DFT results

Within PET-OMat-S (machine-learned potential), Ta$_{2}$W$_{3}$Si$_{10}$ in C2/m (remark: without LO-TO splitting) is found to have a top zone-centre optical mode of 416 cm⁻¹.
A neutral Ga-site vacancy (VGa) (9-fold site) in YPd$_{6}$Ga$_{4}$ in P$\bar{6}$m2 (33-atom cell) was studied in r2SCAN, where its density of states within about 0.4 eV of the Fermi energy equals 0.381 states/eV per atom.
The (010) surface plane of SrTlO$_{2}$Br in P2$_{1}$/m (4.4 Å film) was studied in PBEsol+D3(BJ), where its CBM depth below vacuum equals 3.32 eV.
The (010) surface plane of Ba$_{2}$Au$_{6}$AgZn in C2/m (10.3 Å film) was studied in PBEsol, where its average distance from each atom to its closest neighbor equals 2.686 Å, its vertical distance between the film's topmost and bottommost nuclei equals 9.434 Å and its shortest interatomic distance equals 2.479 Å.
An In-on-Ge substitution (InGe) (9-fold site) in Y$_{5}$Ge$_{3}$ in Fmmm (1 in 12) was studied in r2SCAN, where its density of states within about 0.4 eV of the Fermi energy equals 0.861 states/eV per atom.
Within PBEsol, a Mn-on-Ta substitution (MnTa) in TaCo$_{2}$ in Fd$\bar{3}$m (12.5% Mn) is found to have an a-axis length of 6.617 Å, an average distance from the dopant site to its 16 nearest neighbors of 2.746 Å and a change in average atomic volume of -1.177 %.
Within r2SCAN+D4, a neutral Ag antisite on the Sb site (AgSb) in silver antimonate in C2/m (30-atom cell, from the pure elements) is found to have an energy of formation of 6.54 eV.
Within PBEsol, a Rb-on-Ba substitution (RbBa) (next to 6 Ba, 3 Pt and 4 Si) in Ba$_{2}$PtSi in Amm2 (1 in 16) is found to have a density of states within about 0.4 eV of the Fermi energy of 0.615 states/eV per atom.